Formula; Symmetry; Theory; Result
sodium tantalate; R3c, rhombohedral; DFT (PBEsol); "maximum thickness-shear electromechanical coupling coefficient k² 8.5 %; largest thin-film transverse piezoelectric coefficient e31,f 2.84 C/m²; maximum piezoelectric energy-harvesting FOM (e31,f)²/(ε_0ε_r) 7.8 GPa"
K4Ga3AlSi4O16; I-4, tetragonal; DFT (PBEsol); "maximum thickness-shear electromechanical coupling coefficient k² 13.9 %; largest thin-film transverse piezoelectric coefficient e31,f 0.76 C/m²; maximum piezoelectric energy-harvesting FOM (e31,f)²/(ε_0ε_r) 8.9 GPa"
lithium calcium silicate; I-42m, tetragonal; DFT (PBEsol); "maximum thickness-shear electromechanical coupling coefficient k² 15.3 %; largest thin-film transverse piezoelectric coefficient e31,f 1.52 C/m²; maximum piezoelectric energy-harvesting FOM (e31,f)²/(ε_0ε_r) 19.7 GPa"
La4O2N2Se; R3m, rhombohedral; r2SCAN meta-GGA; maximum thickness-shear electromechanical coupling coefficient k² 54.7 %
rubidium germanium iodide; Cc, monoclinic; r2SCAN+rVV10; "maximum thickness-shear electromechanical coupling coefficient k² 30.6 %; largest thin-film transverse piezoelectric coefficient e31,f 0.66 C/m²; maximum piezoelectric energy-harvesting FOM (e31,f)²/(ε_0ε_r) 3.8 GPa"
BaSnP2Se6; P21, monoclinic; r2SCAN+rVV10; "maximum thickness-shear electromechanical coupling coefficient k² 4.1 %; largest thin-film transverse piezoelectric coefficient e31,f 0.38 C/m²; maximum piezoelectric energy-harvesting FOM (e31,f)²/(ε_0ε_r) 0.9 GPa"
RbSbP2Se6; P21, monoclinic; r2SCAN meta-GGA; "maximum thickness-shear electromechanical coupling coefficient k² 3.2 %; largest thin-film transverse piezoelectric coefficient e31,f 0.19 C/m²; maximum piezoelectric energy-harvesting FOM (e31,f)²/(ε_0ε_r) 0.4 GPa"
cesium lead fluoride; R3c, rhombohedral; r2SCAN meta-GGA; maximum thickness-shear electromechanical coupling coefficient k² 28.5 %
calcium silicon nitride; I-42d, tetragonal; DFT (PBEsol); "maximum thickness-shear electromechanical coupling coefficient k² 21.2 %; largest thin-film transverse piezoelectric coefficient e31,f 2.89 C/m²; maximum piezoelectric energy-harvesting FOM (e31,f)²/(ε_0ε_r) 49.7 GPa"
Li2HgBr4; P-42m, tetragonal; DFT (PBEsol); "maximum thickness-shear electromechanical coupling coefficient k² 10.1 %; largest thin-film transverse piezoelectric coefficient e31,f 0.28 C/m²; maximum piezoelectric energy-harvesting FOM (e31,f)²/(ε_0ε_r) 1.1 GPa"
ordered Zr0.5Ti0.5O2; Pc, monoclinic; r2SCAN meta-GGA; "maximum thickness-shear electromechanical coupling coefficient k² 0.6 %; largest thin-film transverse piezoelectric coefficient e31,f 1.06 C/m²; maximum piezoelectric energy-harvesting FOM (e31,f)²/(ε_0ε_r) 2.8 GPa"
NaAlSiS4; I-4, tetragonal; DFT-LDA; "maximum thickness-shear electromechanical coupling coefficient k² 18.7 %; largest thin-film transverse piezoelectric coefficient e31,f 0.78 C/m²; maximum piezoelectric energy-harvesting FOM (e31,f)²/(ε_0ε_r) 7.5 GPa"
K2NbO3(OH); Pc; r2SCAN meta-GGA; "maximum thickness-shear electromechanical coupling coefficient k² 54.3 %; largest thin-film transverse piezoelectric coefficient e31,f 7.75 C/m²; maximum piezoelectric energy-harvesting FOM (e31,f)²/(ε_0ε_r) 57.8 GPa"